Simulation summary

At the r²SCAN level, monoclinic Al4Au2Zr3 (C2/m, No. 12) shows a Zr 4d projected DOS at the Fermi level (states/eV per Zr atom) of 0.95, an Au 5d projected DOS at the Fermi level (states/eV per Au atom) of 0.12 and an Al 3p projected DOS at the Fermi level (states/eV per Al atom) of 0.18.

According to r2SCAN+rVV10, monoclinic BiRhY2 (P2_1/m, No. 11) has an Y 4d projected DOS at the Fermi level (states/eV per Y atom) of 0.15, a Rh 4d projected DOS at the Fermi level (states/eV per Rh atom) of 0.14, a Bi 6s projected DOS at the Fermi level (states/eV per Bi atom) of 0.006 and a Bi 6p projected DOS at the Fermi level (states/eV per Bi atom) of 0.24.

According to r²SCAN, orthorhombic AuNb2B2 (Cmmm, No. 65) has a Nb 4d projected DOS at the Fermi level (states/eV per Nb atom) of 0.69, an Au 5d projected DOS at the Fermi level (states/eV per Au atom) of 0.13 and a B 2p projected DOS at the Fermi level (states/eV per B atom) of 0.059.

According to r2SCAN+rVV10, tetragonal BiRhBaSb (P4/nmm, No. 129) has a Ba 5d projected DOS at the Fermi level (states/eV per Ba atom) of 0.62, a Rh 4d projected DOS at the Fermi level (states/eV per Rh atom) of 1.05, a Bi 6s projected DOS at the Fermi level (states/eV per Bi atom) of 0.018, a Bi 6p projected DOS at the Fermi level (states/eV per Bi atom) of 0.44, a Sb 5s projected DOS at the Fermi level (states/eV per Sb atom) of 0.009 and a Sb 5p projected DOS at the Fermi level (states/eV per Sb atom) of 0.57.

According to r²SCAN, Ca2CoC4 (Ibam) has a Ca 3d projected DOS at the Fermi level (states/eV per Ca atom) of 0.051, a Co 3d projected DOS at the Fermi level (states/eV per Co atom) of 0.29 and a C 2p projected DOS at the Fermi level (states/eV per C atom) of 0.056.

At the r²SCAN level, orthorhombic Sc2YLa (Cmmm, No. 65) shows a La 5d projected DOS at the Fermi level (states/eV per La atom) of 0.80, a La 4f projected DOS at the Fermi level (states/eV per La atom) of 0.18, an Y 4d projected DOS at the Fermi level (states/eV per Y atom) of 1.07 and a Sc 3d projected DOS at the Fermi level (states/eV per Sc atom) of 1.25.

According to r²SCAN, tetragonal Ga6PtSr (P4/mmm, No. 123) has a Sr 4d projected DOS at the Fermi level (states/eV per Sr atom) of 0.23, a Pt 5d projected DOS at the Fermi level (states/eV per Pt atom) of 0.12, a Ga 4s projected DOS at the Fermi level (states/eV per Ga atom) of 0.042 and a Ga 4p projected DOS at the Fermi level (states/eV per Ga atom) of 0.23.

At the r²SCAN level, orthorhombic Y2Ge9 (Pmmn, No. 59) shows an Y 4d projected DOS at the Fermi level (states/eV per Y atom) of 0.36, a Ge 4s projected DOS at the Fermi level (states/eV per Ge atom) of 0.050 and a Ge 4p projected DOS at the Fermi level (states/eV per Ge atom) of 0.21.

According to r²SCAN, tetragonal Cu3Pt4Ge (I4/mmm, No. 139) has a Pt 5d projected DOS at the Fermi level (states/eV per Pt atom) of 0.31, a Cu 3d projected DOS at the Fermi level (states/eV per Cu atom) of 0.19, a Ge 4s projected DOS at the Fermi level (states/eV per Ge atom) of 0.053 and a Ge 4p projected DOS at the Fermi level (states/eV per Ge atom) of 0.29.

At the r²SCAN level, orthorhombic Cu4Tb3Si4 (Immm, No. 71) shows a Tb 5d projected DOS at the Fermi level (states/eV per Tb atom) of 0.32, a Cu 3d projected DOS at the Fermi level (states/eV per Cu atom) of 0.085 and a Si 3p projected DOS at the Fermi level (states/eV per Si atom) of 0.17.

At the r²SCAN level, tetragonal GaPtPdMn (I-4m2, No. 119) shows a Mn 3d projected DOS at the Fermi level (states/eV per Mn atom) of 0.20, a Pd 4d projected DOS at the Fermi level (states/eV per Pd atom) of 0.18, a Pt 5d projected DOS at the Fermi level (states/eV per Pt atom) of 0.21, a Ga 4s projected DOS at the Fermi level (states/eV per Ga atom) of 0.055 and a Ga 4p projected DOS at the Fermi level (states/eV per Ga atom) of 0.32.

At the r²SCAN level, tetragonal MoNb (P4/nmm, No. 129) shows a Nb 4d projected DOS at the Fermi level (states/eV per Nb atom) of 0.51 and a Mo 4d projected DOS at the Fermi level (states/eV per Mo atom) of 0.41.

According to r²SCAN, tetragonal AgRh3Sc4 (P4/mmm, No. 123) has a Sc 3d projected DOS at the Fermi level (states/eV per Sc atom) of 0.40, a Rh 4d projected DOS at the Fermi level (states/eV per Rh atom) of 0.22 and an Ag 4d projected DOS at the Fermi level (states/eV per Ag atom) of 0.057.

At the r²SCAN level, tetragonal CuFeGe (P4/nmm, No. 129) shows a Fe 3d projected DOS at the Fermi level (states/eV per Fe atom) of 0.69, a Cu 3d projected DOS at the Fermi level (states/eV per Cu atom) of 0.16, a Ge 4s projected DOS at the Fermi level (states/eV per Ge atom) of 0.053 and a Ge 4p projected DOS at the Fermi level (states/eV per Ge atom) of 0.44.

According to r²SCAN, monoclinic In3La2Si2 (C2/m, No. 12) has a La 5d projected DOS at the Fermi level (states/eV per La atom) of 0.47, a La 4f projected DOS at the Fermi level (states/eV per La atom) of 0.082, an In 5s projected DOS at the Fermi level (states/eV per In atom) of 0.061, an In 5p projected DOS at the Fermi level (states/eV per In atom) of 0.22 and a Si 3p projected DOS at the Fermi level (states/eV per Si atom) of 0.17.

According to r²SCAN, orthorhombic Sn2Ag5Ba (Immm, No. 71) has a Ba 5d projected DOS at the Fermi level (states/eV per Ba atom) of 0.52, an Ag 4d projected DOS at the Fermi level (states/eV per Ag atom) of 0.050, a Sn 5s projected DOS at the Fermi level (states/eV per Sn atom) of 0.040 and a Sn 5p projected DOS at the Fermi level (states/eV per Sn atom) of 0.64.